At the HISS level, O_i point defect near the interface of a-HfO2 on a-In3GaZn2O8 (4.3 Å deep in amorphous In3GaZn2O8 measured from interface 2, +2 state with 1 In and 2 O neighbours, -2 state with 3 In and 1 Zn neighbours) (remark: one site in one model; includes a wider rearrangement of the stack; not converged with the cell's size; the same calculation in HSE06 missed its lab check) shows a (0/-2) charge transition level above the VBM of amorphous In3GaZn2O8 of 1.79 eV.
According to HISS, N_O near the a-Al2O3/a-In3GaZn2O8 interface (mixed Ga/In/Zn coordination (1/1/2), 6.9 Å inside a-In3GaZn2O8 from interface 1) (remark: one site in one model; a metastable level in HSE06; the glass itself may hold the carrier; includes a wider rearrangement of the stack; not converged with the cell's size; the same calculation in HSE06 missed its lab check) has a (+3/+2) charge transition level above the VBM of amorphous In3GaZn2O8 of 2.29 eV, a (+2/+1) charge transition level above the VBM of amorphous In3GaZn2O8 of 2.62 eV and a (+1/0) charge transition level above the VBM of amorphous In3GaZn2O8 of 2.58 eV.